First-principles data

formula  space group  method  remark  result
Mg10VO12  C2  r2SCAN+U  the magnetic order is undecided  magnetization M 0.04 μB per atom
TaLu2S6  P-31m, trigonal  r2SCAN+D4  -  ρ 5.85 g/cc; energy relative to competing phases 141 meV/atom; density of states at the Fermi level 0.47 per eV per atom